DFT results

KTiZrSnO6 in Cm, #8 by r2SCAN (remark: doubtful: it includes the strain energy of another functional's geometry) -> formation energy referenced to the Amm2 phases of KTiSn2O6 and KTiZr2O6 -28.65 meV atom⁻¹